Crystal	System	Method	Remark	Result
fcc copper (111) junction containing 7.5 boron atoms per square nanometre at the interface	aligned leads with parallel close-packed rows, layers given bottom to top	PBEsol + Landauer transport	the same calculation in r2SCAN missed its lab check on sharp joins of pure metals; an idealized interface	area-specific resistance 0.345 fΩ m²; 1 − T̄ (T̄ = mean electron transmission probability) 27.8 %; Landauer conductance per unit area 0.8055 ×10¹⁵ S/m²
reaction BCl* + H* → HCl* + B* on Mo(321)	-	harmonic transition-state theory on rev-vdW-DF2	this method missed its lab check on barriers; only an estimate, as no saddle converged	log10 of the forward rate constant in site⁻¹ s⁻¹ at 200 °C and unit coverages -17.1; log10 of the forward rate constant in site⁻¹ s⁻¹ at 300 °C and unit coverages -11.7; log10 of the forward rate constant in site⁻¹ s⁻¹ at 400 °C and unit coverages -7.9; log10 of the reverse rate constant in s⁻¹ at 300 °C, per site at unit coverages 5.3
O-precovered Ru(0001) (0.25 ML, hcp sites, 2×2)	surface Ru atom (bonded to O and 9 Ru, and to 2 C and W of the adsorbate; 0.9 Å below the adsorbate-free surface's top heavy atom; one of 3 alike) beside intact adsorbed W(CO)6, adsorption density 0.99 nm⁻²	PBEsol ΔSCF on r²SCAN+rVV10 geometries	its lab check passed, but had no case like this; at best metastable, as a reacted form is lower	Ru 3d5/2 XPS peak position on a Fermi-referenced binding-energy scale calibrated with one measured line 280.17 eV; ΔBE(Ru 3d5/2) vs. the substrate peak 0.18 eV
Al(CH2CHCH2)Cl2 adsorbed on Al/Co-terminated CoAl(110)	-	detailed balance with unit sticking on r²SCAN+rVV10//rev-vdW-DF2	the same calculation in rev-vdW-DF2 missed its lab check on binding energies; some starts fell apart, so it may be short-lived; the slab's lower magnetic state isn't used	log10 of the desorption rate constant in s⁻¹ at 200 °C -15.5; log10 of the desorption rate constant in s⁻¹ at 300 °C -9.5; log10 of the desorption rate constant in s⁻¹ at 400 °C -5.4
a-InGaZnO4 (cooling rate 3 K/ps)	O atom (of a hydroxyl; neighbours Ga at 1.97 Å (which has 4 O), In at 2.23 Å (5 O), In at 2.58 Å (6 O); H at 0.993 Å; 0.99 Å from the defect) at interstitial H (charge -1; as a hydroxyl; nearest metals Ga at 2.3 Å, Ga at 2.5 Å, In at 2.7 Å, In at 2.9 Å and Ga at 2.9 Å)	LAK on r²SCAN geometries	such values missed their lab check; a learned potential made the glass; it may ionize in a larger cell; metals trap two of the electrons, and in HSE06 such forms are almost never as stable as charge +1; includes a lasting rearrangement of the glass	C_Q(¹⁷O) 4.50 MHz; EFG tensor asymmetry 0.83
a-Ta2O5 (4.7 OH/nm²)	inhibitor layer of 3-hexyne (bound by hexyne + H* → C6H11*), 1.27 nm² surface unit cell	r²SCAN+rVV10	this method missed its lab check on layers' densities and losses; one patch of a glass that a learned potential made; the slab has a lower form; this layer may not form	differential reaction energy per molecule between coverages of 0 and 0.8 nm⁻² -2.00 eV; differential reaction energy per molecule between coverages of 0.8 and 1.6 nm⁻² -1.95 eV; differential reaction energy per molecule between coverages of 1.6 and 2.4 nm⁻² -1.78 eV; differential reaction energy per molecule between coverages of 2.4 and 3.1 nm⁻² -1.78 eV; differential reaction energy per molecule between coverages of 3.1 and 3.9 nm⁻² -1.31 eV
SiClOH(ads) → SiOH(ads) + Cl(ads) on Si-terminated tetragonal MoSi2(112)	-	RPBE//rev-vdW-DF2	-	activation energy from the adsorbed reactant 0.37 eV
scission of surface-bound Ir(CO)2 into surface-bound Ir(CO) and CO on Ir(211)	-	RPBE//rev-vdW-DF2	-	activation energy from the adsorbed reactant 0.05 eV
free sheet of graphene	one impact of a neutral 35 eV Ar atom, θ_i = 0° from the normal, aim point 0.1 Å off the center of the widest top-layer gap, impact parameter b = 1.32 Å (top C) and 1.36 Å (top C), T_slab = 0 K, depth = 0 at the topmost host atom, positive downward	r²SCAN molecular dynamics	one trajectory, not a mean	projectile kinetic energy E_k at time 1 fs 35.02 eV; projectile kinetic energy E_k at time 6 fs 34.55 eV; projectile kinetic energy E_k at time 11.1 fs 31.17 eV; projectile kinetic energy E_k at time 16.8 fs 18.79 eV; projectile kinetic energy E_k at time 19.7 fs 11.60 eV; projectile kinetic energy E_k at time 31.8 fs 0.08 eV
gaseous hexafluoroacetylacetone (enol) (Hhfac)	C atom (bonded to H and 2 C), molecule in vacuo	RPBE ΔSCF on r²SCAN+rVV10 geometries	-	C 1s XPS binding energy on the vacuum scale with single-line experimental calibration 291.58 eV; C 1s core-level shift with respect to C bound to 4 H atoms in gaseous CH4 0.74 eV
the gas-phase reaction GaBr3 + NH3 → GaBr2(NH2) + HBr	-	transition-state theory on PBE0-D3(BJ)//ωB97M-V	not checked against measurements; the saddle lies below the separated products; the barrier from the reactants' complex may be much higher	log10 of the rate per molecule in s⁻¹ at a co-reactant partial pressure of 100 Pa and 200 °C -2.5; log10 of the rate per molecule in s⁻¹ at a co-reactant partial pressure of 100 Pa and 300 °C -1.5; log10 of the rate per molecule in s⁻¹ at a co-reactant partial pressure of 100 Pa and 400 °C -0.8
a-InGaZnO (In:Ga:Zn = 4:2:3)	O atom (bonded to 1 In, 1 Ga and 2 Zn; 2.99 Å from the defect) at an O vacancy (charge 0; the missing O was bonded to 2 In and 1 Ga; nearest metals Ga at 1.4 Å, In at 1.8 Å, In at 2.3 Å, Zn at 2.7 Å and Zn at 3.4 Å)	r2SCAN meta-GGA	not checked against measurements; a learned potential made the glass; with the core hole its sign may differ	initial-state O 1s core-level shift (CLS) from the mean O binding energy in the defect-free film 0.24 eV; defect-induced initial-state shift in the O 1s binding energy of the same atom 0.01 eV